Within N12, monoclinic HgSSeZn (Cm) is found to have a formation energy of -0.38 eV atom⁻¹.